At the DFT (r2SCAN) level, NaSiBO₄ (P6₃) shows a calculated E_g (direct) of 6.22 eV. At the hybrid DFT (HSE06) level, RaBaPo₂ (Fd3̄m) shows a calculated E_g (direct) of 2.23 eV. According to r2SCAN+rVV10, CaSiO₂(OH)₂ (Fdd2) has a calculated E_g (direct) of 6.05 eV. At the hybrid DFT (HSE06) level, YInN₂ (R3̄m) shows a calculated E_g (direct) of 2.95 eV. According to hybrid DFT (HSE06), Ar₃Rb₂K₄Te₃ (I4/mmm) has a calculated E_g (direct) of 3.20 eV. At the hybrid DFT (HSE06) level, FeTeSe (P2₁3) shows a calculated E_g (direct) of 0.34 eV. According to hybrid DFT (HSE06), HgCdB4O8 (P-4) has a calculated E_g (direct) of 4.86 eV. At the DFT (r2SCAN) level, CuPdO₂ (I4₁22) shows a calculated E_g (direct) of 0.94 eV. According to hybrid DFT (HSE06), orthorhombic silicon(IV) selenide has a calculated E_g (direct) of 2.86 eV. At the hybrid DFT (HSE06) level, potassium diiodoargentate(I) (Pna2₁) shows a calculated E_g (direct) of 3.59 eV. At the r2SCAN+U level, Sr₂CrRuO₆ (Cmc2₁) shows a calculated E_g (direct) of 1.11 eV. At the hybrid DFT (HSE06) level, MgMo₂S₄ (P1̄) shows a calculated E_g (direct) of 1.48 eV. At the hybrid DFT (HSE06) level, K₂Ga₃ (I4/mmm) shows a calculated E_g (direct) of 0.87 eV. According to HSEsol, KAgTe (P6̄m2) has a calculated E_g (direct) of 1.29 eV, a density of 4.81 g/cc and a ΔE vs. competing phases of 16 meV atom⁻¹. At the hybrid DFT (HSE06) level, Na2S (P63/mmc) shows a calculated E_g (direct) of 2.80 eV. At the hybrid DFT (HSE06) level, α-rubidium tetrafluoroaluminate (P4/mbm) shows a calculated E_g (direct) of 9.48 eV and a density of 3.70 g/cc.